Computed values

Ga₂Hf₅C₃ (space group C2/m), neutral C vacancy defect (site 1 of 2), 30-atom supercell, referenced to the pure elements; DFT (r2SCAN); ΔEf 3.66 eV
Cd2Hg4Se3S3 (space group P1); MACE-MPA-0+D3(BJ) (machine-learned potential); isotropic shear modulus μ (Hill approximation) 11.42 GPa; isotropic Young's modulus in the Voigt–Reuss–Hill (VRH) scheme 31.82 GPa; maximum phonon frequency at Γ (simulation cell) 257.2 cm⁻¹; energy of mixing ΔE_mix (reference states: CdHg₂Se₃ and CdHg₂S₃, both in space group Cc) 4.654 meV/atom; Poisson's ratio from the Hill-averaged bulk and shear moduli 0.394; longitudinal wave velocity of the polycrystalline aggregate 3.086 km s⁻¹